Simulation summary

compound; symmetry; method; result
Au2 La1 Si2 Y1; #164; r²SCAN; N(E_F) with SOC 0.38 per eV per atom
NbNi12Sb3; P4/mmm; r²SCAN; N(E_F) with SOC 0.64 per eV per atom
Ba2 Bi1 Pd3 Sn4; #115; r²SCAN; N(E_F) with SOC 0.45 per eV per atom
Ge1 Pt3; #74; r²SCAN; N(E_F) with SOC 0.17 per eV per atom
Ir2 Ni1 Y2; #15; r²SCAN; "N(E_F) with SOC 0.65 per eV per atom; cohesive energy including spin-orbit coupling 5.77 eV/atom"
As3 Bi1 Rh4 Sr2; #115; r²SCAN; N(E_F) with SOC 0.55 per eV per atom
YTa2CrC4; Cmcm; r²SCAN; "N(E_F) with SOC 0.25 per eV per atom; cohesive energy including spin-orbit coupling 7.09 eV/atom"
Ga2 Pt8 V1; #12; r²SCAN; N(E_F) with SOC 0.77 per eV per atom
Al2 Cu2 Hf2 Ni1 Pd1; #115; r²SCAN; N(E_F) with SOC 0.38 per eV per atom
Sc5GeBi2; Pnma; r²SCAN; N(E_F) with SOC 0.70 per eV per atom
Fe4 Ga1 Sb12; #204; r²SCAN; N(E_F) with SOC 0.25 per eV per atom
Pt1 Ta1 Zr2; #123; r²SCAN; "N(E_F) with SOC 0.80 per eV per atom; cohesive energy including spin-orbit coupling 6.47 eV/atom"
Cu1 Sb1 Te1; #198; r²SCAN; N(E_F) with SOC 0.51 per eV per atom
Pd1 Rh2 Sn2; #127; r²SCAN; N(E_F) with SOC 0.39 per eV per atom
Ag1 Cr1 I1 O6; #163; r²SCAN; N(E_F) with SOC 0.25 per eV per atom
Ag5 Sn1 Zn4; #123; r²SCAN; N(E_F) with SOC 0.26 per eV per atom
Pt2 Sc1 Zn1; #123; r²SCAN; "N(E_F) with SOC 0.23 per eV per atom; cohesive energy including spin-orbit coupling 4.95 eV/atom"
Ir2 Mg1 Si1; #63; r²SCAN; "N(E_F) with SOC 0.59 per eV per atom; cohesive energy including spin-orbit coupling 5.36 eV/atom"
In7 Mg4 Sn1; #2; r²SCAN; N(E_F) with SOC 0.38 per eV per atom
Pd1 Pt2 Sr8; #12; r²SCAN; N(E_F) with SOC 0.50 per eV per atom
Cu2 Pd1 Pt2; #65; r²SCAN; N(E_F) with SOC 0.81 per eV per atom
Mg5 Pt6 Sb1; #71; r²SCAN; N(E_F) with SOC 0.25 per eV per atom
Ag1 Au3 Zn2; #65; r²SCAN; N(E_F) with SOC 0.25 per eV per atom
As1 B2 Ta3; #194; r²SCAN; N(E_F) with SOC 0.18 per eV per atom
Sn2BiSb; R-3m; r2SCAN+rVV10; N(E_F) with SOC 0.45 per eV per atom
As2 Ir1 Sr1; #63; r²SCAN; N(E_F) with SOC 0.39 per eV per atom
Al1 Au1 Ga1 Zr1; #47; r²SCAN; N(E_F) with SOC 0.38 per eV per atom
Au6 Cu1 Pd12; #148; r²SCAN; N(E_F) with SOC 0.91 per eV per atom
Au2 Zn2 Zr1; #63; r²SCAN; N(E_F) with SOC 0.31 per eV per atom
Bi2 Pd3 Sb2; #12; r²SCAN; N(E_F) with SOC 0.41 per eV per atom
Hf1 Mg3 Pt4; #51; r²SCAN; "N(E_F) with SOC 0.24 per eV per atom; cohesive energy including spin-orbit coupling 4.94 eV/atom"
Ag1 S2 Ta1; #194; r²SCAN; N(E_F) with SOC 0.14 per eV per atom